Calculated properties

formula	symmetry	method	remark	min. optical phonon freq. at Γ (imag. as negative) [1/cm]
Al2Co2PtFeTi2	P-4m2, no. 115	DFT (r2SCAN)	doubtful	145.5